BaCl2·2H2O (P21/c); DFT-r2SCAN; E_f: -1.69 eV per atom [measured: formation enthalpy -1456.9 kJ/mol for BaCl2(H2O)2 (298 K)]
YTiO3Cl (C2/m); DFT-PBEsol; E_f: -3.18 eV per atom